{"formula": "ThLi2GeSe2S2", "sg": "P2/m, no. 10", "xc": "DFT (PBEsol)", "remark": "doubtful: the cell and its end members may not have kept one structure", "mixing enthalpy with respect to P2/m Li2ThGeSe4 and P2/m Li2ThGeS4 [meV per atom]": 27.90}